DFT results

DFT-r2SCAN gives ScInBiO2 (space group I4mm) (-2.4% biaxial strain in the (001) plane) a strain normal to the (001) plane of 1.401 %.

DFT-HSE06 predicts that Zn3S2Te (space group I-4m2) (+2.4% biaxial strain in the (001) plane) has a strain normal to the (001) plane of -2.932 %.

DFT-r2SCAN gives ZrTi4N4 (space group I4/m) (-1.5% biaxial strain in the (001) plane) a strain normal to the (001) plane of 0.998 %.

DFT-HSE06 gives stannite InMn2CuSe4 (-2.25% biaxial strain in the (001) plane) a strain normal to the (001) plane of 2.862 %.

DFT-r2SCAN gives Al5PSb4 (space group I-4) (+1.2% biaxial strain in the (001) plane) a strain normal to the (001) plane of -1.150 %.

DFT-HSE06 gives CdAg2GeS4 (space group I-4) (+0.75% biaxial strain in the (001) plane) a strain normal to the (001) plane of -1.065 %.

DFT-r2SCAN gives LiCu2BiS4 (space group I-42m) (-1.5% biaxial strain in the (001) plane) a strain normal to the (001) plane of 1.904 %.

DFT-r2SCAN predicts that Al2GaScN4 (space group P-42m) (+1.5% biaxial strain in the (001) plane) has a strain normal to the (001) plane of -1.861 %.

DFT-r2SCAN predicts that Nb4N5 (space group I4/m) (-0.8% biaxial strain in the (001) plane) has a strain normal to the (001) plane of 0.355 %.

DFT-r2SCAN gives CuAgHgSnS4 (space group I-4) (+1.5% biaxial strain in the (001) plane) a strain normal to the (001) plane of -2.239 %.

DFT-r2SCAN gives Ni2Cu2Al (space group I4/mmm) (-1% biaxial strain in the (001) plane) a strain normal to the (001) plane of 1.756 %.

DFT-r2SCAN predicts that Mo7Ti (space group P4/mmm) (-2% biaxial strain in the (001) plane) has a strain normal to the (001) plane of 1.393 %.

DFT-HSE06 predicts that Cs2MoF5 (space group P4/mmm) (-1.5% biaxial strain in the (001) plane) (remark: not the ground state) has a strain normal to the (001) plane of 0.315 %.

DFT-r2SCAN gives Sn2Ru2LaCa (space group P4mm) (+4.5% biaxial strain in the (001) plane) a strain normal to the (001) plane of -2.527 %.

DFT-r2SCAN gives PtIr2Ti3 (space group P4/mmm) (-2.4% biaxial strain in the (001) plane) a strain normal to the (001) plane of 2.134 %.

DFT-HSE06 gives InAgTe2O8 (space group C2/m) (+3% biaxial strain in the (001) plane) a strain normal to the (001) plane of -1.805 %.

DFT-r2SCAN gives scheelite WCaO4 (+1.5% biaxial strain in the (001) plane) a strain normal to the (001) plane of -1.028 %.

DFT-r2SCAN gives Ga2Te5 (space group I4/m) (+1.2% biaxial strain in the (001) plane) a strain normal to the (001) plane of -0.298 %.

DFT-r2SCAN gives SnHg2SiAs4 (space group I-4) (-1% biaxial strain in the (001) plane) a strain normal to the (001) plane of 1.183 %.

DFT-r2SCAN predicts that Cu2MgGeTe4 (space group I-42m) (+4.5% biaxial strain in the (001) plane) has a strain normal to the (001) plane of -5.589 %.

DFT-r2SCAN predicts that RuIrLa4Ca4 (space group I4/mmm) (+1% biaxial strain in the (001) plane) has a strain normal to the (001) plane of -0.774 %.

DFT-r2SCAN predicts that InScY2N4 (space group P4mm) (+1% biaxial strain in the (001) plane) has a strain normal to the (001) plane of -0.687 %.

DFT-PBEsol gives NiFe2Mn (space group I4/mmm) (+1% biaxial strain in the (001) plane) (remark: doubtful) a strain normal to the (001) plane of -0.974 %.

DFT-r2SCAN gives PbZnAg2S4 (space group I-4) (-1.5% biaxial strain in the (001) plane) a strain normal to the (001) plane of 2.268 %.

DFT-HSE06 predicts that CsRb2KH4 (space group P4/mmm) (-4.5% biaxial strain in the (001) plane) has a strain normal to the (001) plane of 1.766 %.

DFT-r2SCAN gives InAg2 (space group Cmcm) (+1.5% biaxial strain in the (001) plane) (remark: doubtful: the k-mesh, or the interpolation on it, may be too coarse) a strain normal to the (001) plane of -1.261 %.

DFT-r2SCAN predicts that Zn2YGe (space group P4/mmm) (+1.6% biaxial strain in the (001) plane) has a strain normal to the (001) plane of -0.869 %.

DFT-r2SCAN gives HgAg2GeTe4 (space group I-4) (-1.5% biaxial strain in the (001) plane) a strain normal to the (001) plane of 2.109 %.

DFT-r2SCAN predicts that SnSi2 (space group I-4m2) (+2% biaxial strain in the (001) plane) has a strain normal to the (001) plane of -1.617 %.

DFT-HSE06 gives Sc3Cu3SiSe8 (space group P-4) (-1.2% biaxial strain in the (001) plane) a strain normal to the (001) plane of 1.766 %.

DFT-r2SCAN predicts that GaIn2P2As (space group I-4m2) (+1.5% biaxial strain in the (001) plane) has a strain normal to the (001) plane of -1.536 %.

DFT-HSE06 predicts that Cs4BaSr3Bi4 (space group I-42m) (+1.6% biaxial strain in the (001) plane) has a strain normal to the (001) plane of -1.421 %.